DFT results

crystal	symmetry	case	functional	remark	result
K3H2Cl	No. 164	-	r2SCAN	-	E_f -0.9 eV atom⁻¹
Ni4LiCu	P2/m	-	PBEsol	-	density of states N(E) averaged over approximately EF ± 0.4 eV 1.222 states/eV per atom; spin polarization near the Fermi level -42.01 %; frequency of the highest optical mode at Γ in the computed cell 523.1 cm⁻¹; highest spin magnetic moment among all atomic sites 0.431 μB; energy of mixing ΔE_mix (reference states: Ni2Cu and Ni2Li, both in space group P-3m1) -22.62 meV atom⁻¹
CdZn7S5Se3	No. 156	-	PBEsol	-	elastic constant C13 43.00 GPa; elastic constant C33 132.7 GPa; elastic constant C44 24.15 GPa; polycrystalline Poisson's ratio ν (Hill average) 0.318; isotropic aggregate VP 4.764 km/s; speed of sound (shear waves, polycrystal) 2.463 km/s
Pd3In	No. 221	-0.8% strain applied along the [110] axis	WC	without LO-TO splitting	highest-frequency Γ mode without LO–TO splitting 206 cm⁻¹
1T-HfSe2	-	+0.8% strain applied along the [1-100] axis	r2SCAN+D3(BJ)	-	frequency of the lowest Γ-point optical mode (negative values denote imaginary frequencies) 103.8 cm⁻¹
BaLaZn2Si2	No. 164	under biaxial strain of +1% in the (0001) plane	r2SCAN+D3(BJ)-ATM+SOC	-	density of states N(E) averaged over approximately EF ± 0.2 eV 0.530 states/eV per atom; energy relative to the unstrained structure 2.234 meV atom⁻¹; half-trace of the in-plane stress tensor (compression negative) 1.454 GPa
Cd3Hg2S4Te	No. 44	under biaxial strain of -1.5% in the (100) plane	r2SCAN	-	lattice constant a 4.224 Å; lattice parameter b 4.357 Å; cell length c 29.32 Å; theoretical density 6.119 g/cc; mean nearest-neighbour distance 2.576 Å; d_min(Hg–first shell) 2.565 Å
LaAg2Sn2	No. 139	-	SOGGA11	-	volume 26 Å3/atom